DFT results

Within r2SCAN meta-GGA, P on N's site in BN [F-43m] (remark: may be far off, from a poor partition) is found to have a Bader charge of the P atom (defect charge +1) of -1.39 e and a Bader charge of the P atom (defect charge 0) of -1.65 e.

Within harmonic transition-state theory on optB88-vdW//rev-vdW-DF2, the reaction Ru(C6H6)(tmm)* → Ru(CH2C(CH)CH2)(C6H6)* + H* on Ru(0001) (tmm: trimethylenemethane) (remark: the same calculation in rev-vdW-DF2 missed its lab check on barriers) is found to have a log10 of the forward rate constant in s⁻¹ (200 °C) of 7.0, a log10 of the forward rate constant in s⁻¹ (300 °C) of 7.9, a log10 of the forward rate constant in s⁻¹ (400 °C) of 8.6, a log10 of the backward rate constant in s⁻¹ (300 °C, per site at unit coverages) of -14.5 and a log10 of the reaction probability per collision from the gas (300 °C) of 0.0.

Within HSE06 on r2SCAN geometries, a Ga atom (bonded to 5 O; 3.99 Å from the defect) at interstitial H (charge -1; as H on metal; nearest metals Ga at 1.6 Å, Ga at 2.5 Å, Ga at 2.6 Å, Ga at 2.8 Å and Ga at 3.7 Å) in amorphous Ga2O3 (remark: such values missed their lab check; a learned potential made the glass; usually not the lowest form at this charge; includes a lasting rearrangement of the glass) is found to have a quadrupole coupling C_Q of ⁷¹Ga of -11.9 MHz.

MoCl5 adsorbed on a full inhibitor layer of acetylacetone (enol) (bound by Hacac + OH* → C5H7O2* + H2O; 2.8 per nm²), less one molecule per cell, on Cu2O(100) surface bearing 5.6 bridging OH groups per nm², representing the native oxide of copper (1.43 nm² supercell) was studied in transition-state theory on optB88-vdW//r2SCAN+rVV10 (remark: not checked against measurements; with estimated vibrations), where its Arrhenius activation energy of molecular desorption (400 °C) equals 2.16 eV, its log10 of the rate constant of molecular desorption in s⁻¹ (250 °C) equals -3.9, its log10 of the rate constant of molecular desorption in s⁻¹ (400 °C) equals 0.8 and its log10 of the rate constant of molecular desorption in s⁻¹ (550 °C) equals 3.7.

Interstitial C in monoclinic HfO2 [P21/c] (net spin 0 μB at charge 0 and 1 μB at charge -1, in a metastable form at charge 0) was studied in r2SCAN + one-dimensional multiphonon theory with HSE06 coupling (remark: one charge is never the lowest (negative U); the host also self-traps holes; other routes probably dominate; depends on where the coupling is taken; such values missed their lab check badly, and real capture can be far faster), where its direct multiphonon capture cross-section at 300 K (hole capture at charge -1) equals 5.3e-18 cm².

The reaction PH3(g) + CH3* → PH2* + CH4(g) (exchange with a surface group; the molecule's H atom bonds to the surface group's C atom, and the rest of the molecule stays on the surface) at a surface Ga atom on otherwise clean GaAs(001)-c(4×4)α (a neighbouring As bears H, the dimer is the middle one of its block, 1.28 nm² cell) was studied in r2SCAN+rVV10 (remark: not checked against measurements), where its adsorption energy before reaction (negative if bound) equals -0.68 eV, its reaction energy (from the separated reactants to the separated products) equals 0.15 eV, its reaction energy (from the separated reactants to the adsorbed products, before desorption) equals -0.04 eV and its desorption energy of the gaseous product equals 0.20 eV.

Within rev-vdW-DF2, an isolated Rh adatom on TiN(111) with O adsorbed at full coverage on the would-be N sites of the next layer (remark: the same calculation in r2SCAN+rVV10 missed its lab check on barriers; an idealized termination) is found to have a hopping diffusion barrier in the easiest direction of 0.367 eV.

Within HSE06 (partly with r2SCAN force constants) + T-matrix and Boltzmann transport, N-site As in beta-Si3N4 (neutral off-center As on the N 6h site, 1×10²⁰ defects/cm³, directionally averaged) (remark: the same calculation in r2SCAN missed its lab check; may not be converged in the phonon mesh; this method makes the pure crystal's conductivity far too high) is found to have a lattice thermal conductivity at 300 K (with only the defect's mass change) of 99.7 W/(m K) and a lattice thermal conductivity at 300 K (with only the defect's force-constant change) of 110 W/(m K).

conversion of surface-bound cyclo[C(CHCH2)CHCHCHCH] to cyclo[C(CHCH)CHCHCHCH] by O adatoms, with OH* as co-product, on Mo(110) was studied in rev-vdW-DF2 (remark: not checked against measurements), where its reaction energy (each species adsorbed separately) equals 0.73 eV.

gas-phase BOI fragmenting into BO and atomic iodine was studied in CCSD(T)//ωB97X-D3(BJ) (remark: not checked against measurements), where its bond dissociation energy at 0 K equals 3.52 eV.

Sc3TlB [Pm-3m] (geometry optimized at the r²SCAN level) was studied in HSE06 + Boltzmann transport with a constant mean free path (remark: not checked against measurements), where its transverse orbital magnetoresistance Δρ/ρ (averaged over three axes, with field times mean free path at 100 T nm) equals 0.36 %, its transverse orbital magnetoresistance Δρ/ρ (averaged over three axes, with field times mean free path at 1000 T nm) equals 10 %, its longitudinal orbital magnetoresistance Δρ/ρ (averaged over three axes, with field times mean free path at 100 T nm) equals 0.12 % and its longitudinal orbital magnetoresistance Δρ/ρ (averaged over three axes, with field times mean free path at 1000 T nm) equals 3.8 %.

Within r2SCAN+rVV10, the band of the bend of OH bonded to two Zn (the 2nd highest in wavenumber of 3 such; one mode per cell) on amorphous InGaZnO4 with 6.9 OH per nm² (1.2 nm² cell) (remark: not checked against measurements; one small patch, and a learned potential made the glass) is found to have an infrared intensity (per cell, field normal to the surface) of 0.8 km/mol.